Simulation summary

tetragonal SrHfO3 (I4/mcm), -2.4% biaxial strain in the (001) plane by PET-MAD-S 1.6+D3(BJ) (machine-learned potential) -> E(ε) − E(0) 15.86 meV per atom, mean in-plane stress (negative in compression) -8.054 GPa
ordered Na0.6Li0.4F (R-3m, #166), +4.5% strain along [0001], no Poisson relaxation by PET-MAD-S 1.6 (machine-learned potential) -> E(ε) − E(0) 7.274 meV per atom, uniaxial stress (tension positive) 4.833 GPa
Sc2InN3 (Immm, #71), biaxially strained by -1.2% in the (001) plane by RPBE -> E(ε) − E(0) 4.363 meV per atom, mean in-plane stress (negative in compression) -4.811 GPa
Ti2Pd3 (Cmcm, #63), under +2.4% shear between [010] and [001] by MEAM (force field) -> E(ε) − E(0) 0.022 meV per atom, τ -0.137 GPa
TaNbCN (P-6, #174), +2% axial strain in the [0001] direction by PET-OMat-S (machine-learned potential) -> E(ε) − E(0) 7.341 meV per atom, uniaxial stress (tension positive) 9.930 GPa
tetragonal BTO, +1% axial strain in the [100] direction by DFT-LDA -> E(ε) − E(0) 0.954 meV per atom, uniaxial stress (tension positive) 2.541 GPa
SrHfCu10 (P6/mmm, #191), biaxially strained by +1.5% in the (10-10) plane by DFT-LDA -> E(ε) − E(0) 3.544 meV per atom, mean in-plane stress (negative in compression) 2.644 GPa
Al5GaP6 (P31m, #157), biaxially strained by +0.8% in the (0001) plane by DFT (PBE) -> E(ε) − E(0) 1.522 meV per atom, mean in-plane stress (negative in compression) 1.448 GPa
InAlO3 (R32), -4.5% biaxial strain in the (0001) plane, other dimensions held by PET-MAD-S 1.6 (machine-learned potential) -> E(ε) − E(0) 81.15 meV per atom, mean in-plane stress (negative in compression) -30.34 GPa
PbMnI4 (R-3m, #166), biaxially strained by +1% in the (0001) plane by PET-OMat-S+D3(BJ) (machine-learned potential) -> E(ε) − E(0) 0.956 meV per atom, mean in-plane stress (negative in compression) 0.404 GPa
ordered Hg0.5Zn0.5Te (R3m, #160), +2% biaxial strain parallel to (11-20), zero out-of-plane strain by Stillinger-Weber (force field) -> E(ε) − E(0) 8.082 meV per atom, mean in-plane stress (negative in compression) 2.038 GPa
ordered Sc0.75In0.25N (Pm-3m, #221), biaxially strained by -2.4% in the (001) plane by WC -> E(ε) − E(0) 18.87 meV per atom, mean in-plane stress (negative in compression) -11.41 GPa
magnesium sulfide (P63mc, #186), biaxially strained by +1.2% in the (0001) plane by DFT-LDA -> E(ε) − E(0) 1.920 meV per atom, mean in-plane stress (negative in compression) 1.167 GPa
T1-phase NaNbO3 (Cmcm), -1.5% biaxial strain in the (001) plane by DFT (PBEsol) -> E(ε) − E(0) 5.028 meV per atom, mean in-plane stress (negative in compression) -4.269 GPa
CsTaS3 (P63mc, #186), biaxially strained by -2% in the (0001) plane by DFT (PBEsol) -> E(ε) − E(0) 3.076 meV per atom, mean in-plane stress (negative in compression) -0.987 GPa
GeBi4Te7 (P-3m1, #164), under +6.75% shear between [11-20] and [1-100] by rev-vdW-DF2 -> E(ε) − E(0) 13.36 meV per atom, τ 1.886 GPa
CdZnS2 (P-4m2), -0.5% biaxial strain in the (110) plane by Stillinger-Weber (force field) -> E(ε) − E(0) 0.385 meV per atom, mean in-plane stress (negative in compression) -0.564 GPa
MgCdZnO3 (P3m1, #156), biaxially strained by -2% in the (11-20) plane by r2SCAN meta-GGA -> E(ε) − E(0) 8.441 meV per atom, mean in-plane stress (negative in compression) -6.237 GPa
perovskite potassium magnesium hydride, biaxially strained by +0.75% in the (001) plane by DFT (PBE) -> E(ε) − E(0) 0.335 meV per atom, mean in-plane stress (negative in compression) 0.539 GPa
ordered In1.5Ga0.5O3 (R3, #146), under +2.25% shear between [0001] and [11-20] by DFT (PBE) -> E(ε) − E(0) 1.135 meV per atom, τ 1.298 GPa
NbNi9Al2 (P4/mmm, #123), +1.5% strain along [100], no Poisson relaxation by PET-MAD-S 1.6 (machine-learned potential) -> E(ε) − E(0) 2.235 meV per atom, uniaxial stress (tension positive) 4.157 GPa
ordered Cd0.125Zn0.875S (P3m1, #156), under +1.8% shear between [0001] and [1-100] by Stillinger-Weber (force field) -> E(ε) − E(0) 0.483 meV per atom, τ 0.423 GPa
Ta3VO10 (Pm, #6), +2% biaxial strain parallel to (001), zero out-of-plane strain by DFT (PBE) -> E(ε) − E(0) 10.39 meV per atom, mean in-plane stress (negative in compression) 6.010 GPa
ordered Ge0.75Si0.25 (P-4m2, #115), -1% axial strain in the [001] direction by GFN1-xTB (tight binding) -> E(ε) − E(0) 0.526 meV per atom, uniaxial stress (tension positive) -0.720 GPa